Compound, Space group, Theory, Remark, Result
GeSiO3, P2/c, DFT (PBEsol), -, harmonic mean of the directional hole effective masses 3.215 m₀; polycrystalline shear modulus in the Voigt-Reuss-Hill approximation 29.56 GPa; Hill Young's modulus EH 70.64 GPa; Poisson's ratio (Hill) 0.195; longitudinal wave speed cL in a polycrystal 4.724 km/s
C₈H₁₄O₄, "P1, #1", PBEsol+D3, doubtful, harmonic mean of the directional hole effective masses 4.572 m₀